DFT results

Crystal	Symmetry	Case	Method	Remark	E_f [eV]
orthorhombic K4Ag2SbBi	Amm2, No. 38	neutral bismuth antisite on the antimony site, relative to the pure elements, supercell of 32 atoms	HSE	doubtful: it includes the strain energy of another functional's geometry	0.30
trigonal In3AlP2As2	P3m1, No. 156	neutral arsenic monovacancy (next to 4 In), relative to the pure elements, supercell of 32 atoms	MACE-MPA-0 (machine-learned potential)	-	1.79
tetragonal Pt4Cu3Sn	I4/mmm, No. 139	neutral copper monovacancy (next to 4 Cu and 8 Pt), relative to the pure elements, supercell of 32 atoms	BEEF-vdW	doubtful: it includes the strain energy of another functional's geometry	0.99
InGaAs2	P-4m2	neutral Ga vacancy, 32-atom cell, from the pure elements	MS0	doubtful: it includes the strain energy of another functional's geometry	3.45
tetragonal Ir2Zn2B	P4/mbm, No. 127	neutral iridium monovacancy, relative to the pure elements, supercell of 40 atoms	PET-OMat-S (machine-learned potential)	-	1.39
tetragonal IrZnGa4	I4/mcm, No. 140	neutral zinc monovacancy, relative to the pure elements, supercell of 24 atoms	MACE-MPA-0 (machine-learned potential)	-	0.78
trigonal BaSrAl4O8	P-31m, No. 162	neutral interstitial strontium, relative to the pure elements, supercell of 42 atoms	HSE	-	5.64
tetragonal Ag9Zn2Al	P4/mmm, No. 123	neutral silver antisite on the zinc site, relative to the pure elements, supercell of 24 atoms	r²SCAN	-	0.05
orthorhombic LaOs2B2	Fddd, No. 70	neutral interstitial xenon atom, relative to the pure elements, supercell of 30 atoms	r²SCAN	-	10.48
Mg6ZnAl	P-6m2	neutral Al-on-Zn antisite, 48-atom cell, from the pure elements	MACE-MPA-0 (machine-learned potential)	-	0.16
RbTaSBr4	C2	neutral Br vacancy (3-fold site), 28-atom cell, from the pure elements	rVV10	-	2.91
tetragonal In2Al3N5	I-4m2, No. 119	neutral nitrogen monovacancy (site 3 of 3), relative to the pure elements, supercell of 50 atoms	GGA-PBEsol	-	2.92
rhombohedral Ca2S	R-3m, No. 166	neutral sulfur monovacancy, supercell size: 24 atoms, chemical potential limit: Ca-rich	PET-MAD-S 1.6 (machine-learned potential)	-	0.34
orthorhombic In3AlAs3Sb	Pmm2, No. 25	neutral antimony monovacancy, relative to the pure elements, supercell of 32 atoms	HSE	doubtful: it includes the strain energy of another functional's geometry	3.36
rhombohedral Na2CdSnCl6	R3, No. 146	neutral interstitial copper atom, relative to the pure elements, supercell of 30 atoms	LDA	doubtful: it includes the strain energy of another functional's geometry	1.79
tetragonal Pd3CuZn2	P4/mmm, No. 123	neutral copper monovacancy, relative to the pure elements, supercell of 24 atoms	r²SCAN	-	0.93
Co5Pd4Ni3	Cm	neutral Co vacancy (next to 4 Co, 3 Ni and 4 Pd), 36-atom cell, from the pure elements	GGA-PBEsol	-	1.49
RhCu5	Cmmm	neutral Rh vacancy, 36-atom cell, Cu-rich	r²SCAN	-	1.18
monoclinic CsAuCdSe2	C2/m, No. 12	neutral cadmium antisite on the gold site, relative to the pure elements, supercell of 30 atoms	SCAN+rVV10	doubtful: it includes the strain energy of another functional's geometry	0.84
monoclinic In4Al4P7As	Pm, No. 6	neutral indium monovacancy (site 3 of 4), relative to the pure elements, supercell of 32 atoms	GGA-PBEsol	-	3.57
rhombohedral Ta2RuCoSi2	R-3m, No. 166	neutral interstitial hydrogen atom, relative to the pure elements, supercell of 24 atoms	MS0	doubtful: it includes the strain energy of another functional's geometry	-0.06
rhombohedral PtPd3Cu3	R-3, No. 148	neutral palladium antisite on the platinum site, relative to the pure elements, supercell of 28 atoms	MS0	doubtful: it includes the strain energy of another functional's geometry	0.10
laitakarite (Bi4Se2S)	-	neutral interstitial boron atom, relative to the pure elements, supercell of 28 atoms	r2SCAN+D3(BJ)	-	2.68
orthorhombic Ta3ReSe8	Imm2, No. 44	neutral rhenium antisite on the tantalum site (site 2 of 2), relative to the pure elements, supercell of 24 atoms	r²SCAN	doubtful: it includes the strain energy of another functional's geometry	0.79